Computed values

formula, space group, case, method, remark, result
Cu3SbTe4, I-42m, "zinc substitutional on copper (site 2 of 2), 1 in 12", HISS, -, average DOS within approximately ±0.4 eV of the Fermi level 0.198 states/eV per atom
lead osmium oxide (PbOsO3), I4_1/amd, "neutral osmium vacancy defect, 40-atom cell", PBEsol, -, average DOS within approximately ±0.4 eV of the Fermi level 0.583 states/eV per atom
Sn4Si4C5Ge3, P1, "aluminum substitutional on silicon (site 2 of 4), 1 in 8", r²SCAN, -, average DOS within approximately ±0.4 eV of the Fermi level 0.071 states/eV per atom
vanadium nickel phosphide (VNiP), P-62m, "neutral vanadium antisite on the phosphorus site (9-fold site), 27-atom cell", HISS, -, average DOS within approximately ±0.4 eV of the Fermi level 0.322 states/eV per atom
intermetallic Fe4Co3Ni, Pmmm, "neutral cobalt antisite on the nickel site, 32-atom cell", N12, -, average DOS within approximately ±0.4 eV of the Fermi level 1.068 states/eV per atom; spin polarization ratio near the Fermi energy -74.33 %; total spin magnetic moment of the cell 66.21 Bohr magnetons; maximum local spin moment 2.682 Bohr magnetons
Co3Pd2, P-6m2, -, PBEsol, -, average DOS within approximately ±0.4 eV of the Fermi level 1.078 states/eV per atom; spin polarization ratio near the Fermi energy -55.98 %; maximum local spin moment 2.025 Bohr magnetons
trigonal BaSi2, -, -, r²SCAN, -, average DOS within approximately ±0.4 eV of the Fermi level 0.295 states/eV per atom
nickel tin antimonide (NiSnSb), R-3m, "bismuth substitutional on antimony, 1 in 8", HSE06, -, average DOS within approximately ±0.4 eV of the Fermi level 0.393 states/eV per atom
FeZn2Al6, P31m, "Cd substituting for Zn, 1 in 12", r²SCAN, -, average DOS within approximately ±0.4 eV of the Fermi level 0.381 states/eV per atom
barium scandium tantalum oxide (Ba3Sc2TaO9), P-3m1, "neutral barium vacancy defect (site 2 of 2), 30-atom cell", HSE03, -, average DOS within approximately ±0.4 eV of the Fermi level 0.591 states/eV per atom
Ti4WCo3, P4/mmm, "Zr substituting for Ti (next to 4 Co, 6 Ti and 4 W), 1 in 16", r2SCAN+SOC, -, average DOS within approximately ±0.4 eV of the Fermi level 0.970 states/eV per atom
intermetallic Nb2MoGa2, P4/mbm, -, r2SCAN-L, -, average DOS within approximately ±0.4 eV of the Fermi level 0.443 states/eV per atom
intermetallic Mg2Rh, Cmcm, "neutral magnesium vacancy defect (12-fold site), 36-atom cell", r²SCAN, -, average DOS within approximately ±0.4 eV of the Fermi level 0.306 states/eV per atom
tantalum niobium phosphide (TaNb7P8), Cmm2, "neutral niobium vacancy defect (site 1 of 4), 32-atom cell", r²SCAN, -, average DOS within approximately ±0.4 eV of the Fermi level 0.385 states/eV per atom
hafnium niobium titanium oxide (HfNbTi2O8), Pmm2, "neutral oxygen vacancy defect (site 6 of 8), 24-atom cell", HSE06, -, average DOS within approximately ±0.4 eV of the Fermi level 0.228 states/eV per atom
intermetallic Co5Ni4Cu3, Cm, -, r²SCAN, -, average DOS within approximately ±0.4 eV of the Fermi level 0.834 states/eV per atom; spin polarization ratio near the Fermi energy -64.59 %; maximum local spin moment 1.997 Bohr magnetons
tin germanide (SnGe4), C2/m, -, r²SCAN, doubtful, average DOS within approximately ±0.4 eV of the Fermi level 0.109 states/eV per atom
intermetallic MoAl5, R-3c, "silver substitutional on molybdenum, 25% Ag", r2SCAN+D3(BJ), -, average DOS within approximately ±0.4 eV of the Fermi level 0.359 states/eV per atom
calcium magnesium palladium antimonide (Ca2MgPd3Sb4), P-4m2, -, SG4, -, average DOS within approximately ±0.4 eV of the Fermi level 0.366 states/eV per atom
intermetallic YZr5Zn6, Immm, -, PBEsol, -, average DOS within approximately ±0.4 eV of the Fermi level 0.708 states/eV per atom
titanium rhodium phosphide (TiRhP), P31m, "neutral titanium vacancy defect, 27-atom cell", SCAN+rVV10, -, average DOS within approximately ±0.4 eV of the Fermi level 0.689 states/eV per atom
intermetallic YIrInGa4, P4/mmm, "neutral iridium vacancy defect, 28-atom cell", r²SCAN, -, average DOS within approximately ±0.4 eV of the Fermi level 0.315 states/eV per atom
intermetallic CaIn6Sn, P4/mmm, "cadmium substitutional on indium (site 1 of 2), 1 in 24", PBEsol, doubtful, average DOS within approximately ±0.4 eV of the Fermi level 0.424 states/eV per atom
hafnium tungsten titanium silicide (HfW2TiSi4), Pm, "gallium substitutional on silicon (site 1 of 4), 1 in 16", HSE06, -, average DOS within approximately ±0.4 eV of the Fermi level 0.319 states/eV per atom